Computed values

| Formula | Case | Method | Remark | Minimum bond distance r_min(Hf–O) [Å] | Longest Hf–O bond [Å] | Hf(surface)-N(adsorbate) bond distance [Å] |
|---|---|---|---|---|---|---|
| hydroxylated monoclinic HfO2(-111), with 2.3 terminal OH and 2.3 bridging OH per nm² | surface Hf atom (bonded to 6 O, and to N of the adsorbate; 1.8 Å below the adsorbate-free surface's top heavy atom) beside the adsorbed product of the step O-Hf(C5H5)(NMe2)2* + H2O → O-Hf(C5H5)(NMe2)(OH)* + HNMe2 (earlier: HfCp(NMe2)3 binds at O-H and loses NMe2 as HNMe2), coverage 0.76 per nm² | r2SCAN+rVV10 | the product may have lower forms | 2.09 | 2.27 | 2.42 |